First-principles data

At the PBEsol level, a neutral O self-interstitial (O_i) in orthorhombic Ge1 Hf2 O8 Sn1 [Immm] (36-atom supercell, referenced to the pure elements) shows a formation energy E_f of 1.38 eV.
At the PBE level, a neutral O monovacancy (VO) (site 4 of 4) in hexagonal Co3 Li2 Nb1 O8 [P63mc] (28-atom supercell, referenced to the pure elements) shows a formation energy E_f of 3.99 eV.
According to PBEsol, a neutral C monovacancy (VC) (site 5 of 5) in rhombohedral germanium carbide [R3m] (in the germanium-rich limit, using a cell of 30 atoms) has a formation energy E_f of 3.22 eV.
According to PET-OMat-S (machine-learned potential), a neutral Ir monovacancy (VIr) in cubic Fe1 Ir1 Mn2 [Fm-3m] (32-atom supercell, referenced to the pure elements) has a formation energy E_f of 2.19 eV.
At the r²SCAN level, a neutral Ni-on-Ge antisite (NiGe) (next to 3 Ir, 1 Ni and 5 Pd) in monoclinic Ge2 Ir1 Ni1 Pd2 [P21/m] (24-atom supercell, referenced to the pure elements) (remark: doubtful: it includes the strain energy of another functional's geometry) shows a formation energy E_f of 2.24 eV.
At the r²SCAN level, a neutral Sn monovacancy (VSn) in orthorhombic Ca3 H2 Sn1 [Cmcm] (24-atom supercell, referenced to the pure elements) (remark: doubtful: it includes the strain energy of another functional's geometry) shows a formation energy E_f of 3.85 eV.
According to PBEsol, a neutral Ga monovacancy (VGa) in cubic gallium monoarsenide (in the gallium-rich limit, using a cell of 32 atoms) has a formation energy E_f of 3.37 eV.
At the MACE-MPA-0 (machine-learned potential) level, a neutral Ga monovacancy (v_Ga) (next to 8 Ga, 2 Nb and 2 V) in monoclinic Ga6 Nb1 V1 [C2/m] (24-atom supercell, referenced to the pure elements) shows a formation energy E_f of 0.92 eV.
According to LDA, a neutral Cd-on-Pb antisite (CdPb) (site 2 of 2) in trigonal Cd1 Pb1 Se2 [P3m1] (32-atom supercell, referenced to the pure elements) has a formation energy E_f of 0.45 eV.
At the LDA level, a neutral Ge self-interstitial (Ge_i) in hexagonal Ge3 N8 Si3 [P-6] (28-atom supercell, referenced to the pure elements) (remark: doubtful: it includes the strain energy of another functional's geometry) shows a formation energy E_f of 4.75 eV.
At the PBEsol level, a neutral P monovacancy (VP) in tetragonal niobium monophosphide [I41md] (in the phosphorus-rich limit, using a cell of 36 atoms) shows a formation energy E_f of 4.33 eV.
According to SevenNet-0 (machine-learned potential), a neutral O monovacancy (VO) (6-fold site) in antiferrodistortive strontium titanium trioxide (40-atom supercell, referenced to the pure elements) has a formation energy E_f of 4.86 eV.
At the optB88-vdW level, a neutral Al monovacancy (VAl) in α-calcium pentafluoroaluminate (28-atom supercell, referenced to the pure elements) (remark: doubtful: it includes the strain energy of another functional's geometry) shows a formation energy E_f of 16.77 eV.
According to MACE-MPA-0 (machine-learned potential), a neutral Al-on-As antisite (AlAs) (next to 1 Al and 3 Ga) in tetragonal Al1 As5 Ga4 [I-4] (30-atom supercell, referenced to the pure elements) has a formation energy E_f of 1.86 eV.
According to PBEsol, a neutral Cl interstitial in LaBi2O4Cl [P4/mmm] (32-atom cell, from the pure elements) has a formation energy E_f of 2.42 eV.
At the r²SCAN level, a neutral O interstitial in GeSi3 [P-4m2] (32-atom cell, Ge-rich) (remark: doubtful: it includes the strain energy of another functional's geometry) shows a formation energy E_f of -2.77 eV.
According to PBE+D3(BJ), a neutral Se-on-S antisite (SeS) in hexagonal Mo1 S1 Se1 [P-6m2] (24-atom supercell, referenced to the pure elements) has a formation energy E_f of 0.46 eV.
According to PBEsol, a neutral Ta monovacancy (VTa) in tetragonal C5 Ta4 Zr1 [I4/m] (30-atom supercell, referenced to the pure elements) has a formation energy E_f of 5.06 eV.
According to TPSS, a neutral Al-on-Ga antisite (AlGa) in trigonal Al1 Ga1 N2 [P3m1] (36-atom supercell, referenced to the pure elements) (remark: doubtful: it includes the strain energy of another functional's geometry) has a formation energy E_f of -2.01 eV.
At the PBEsol level, a neutral H interstitial (H_i) in CuPt-type InAlP2 (28-atom supercell, referenced to the pure elements) shows a formation energy E_f of 1.69 eV.
According to r²SCAN, a neutral Si-on-Ti antisite (SiTi) in orthorhombic titanium orthosilicate [Cmmm] (biaxially strained by -2% in the (001) plane (ordered-cell indices), supercell of 24 atoms, chemical potentials of the pure elements) (remark: doubtful: it includes the strain energy of another functional's geometry) has a formation energy E_f of 1.77 eV.
According to PBEsol, a neutral Ga monovacancy (VGa) in Mo2GaC MAX phase (32-atom supercell, referenced to the pure elements) has a formation energy E_f of 2.18 eV.
At the MACE-MPA-0 (machine-learned potential) level, a neutral Nb monovacancy (VNb) in rhombohedral C2 Hf1 Nb1 [R-3m] (28-atom supercell, referenced to the pure elements) shows a formation energy E_f of 6.02 eV.
According to r²SCAN+D4, a neutral As-on-Sb antisite (AsSb) in tetragonal Al3 As2 Sb1 [I-4m2] (30-atom supercell, referenced to the pure elements) (remark: doubtful: it includes the strain energy of another functional's geometry) has a formation energy E_f of -0.82 eV.